Formula	Symmetry	Case	Functional	Result
tetragonal Ca2LuNi7P3	I-4m2, tetragonal	-	DFT-HSE06	density of states within about 0.4 eV of the Fermi level 0.314 states/eV per atom
TiCr2NbO8	C222	at 3 GPa	v2-sregTM	density of states within about 0.4 eV of the Fermi level 0.200 states/eV per atom; spin polarisation near the Fermi level 99.86 %; largest spin moment on one atom 2.378 μB
monoclinic Hf5In2Rh8Ti	P2/m, monoclinic	-1.2% biaxial strain in the (100) plane	DFT-PBEsol	density of states within about 0.4 eV of the Fermi level 0.747 states/eV per atom; energy relative to the unstrained cell 4.083 meV/atom; mean in-plane stress, positive in tension -3.252 GPa
Fe2Co5Ni5	C2/m	-0.5% biaxial strain in the (010) plane	DFT-r2SCAN	density of states within about 0.4 eV of the Fermi level 0.803 states/eV per atom; spin polarisation near the Fermi level -66.97 %; largest spin moment on one atom 2.983 μB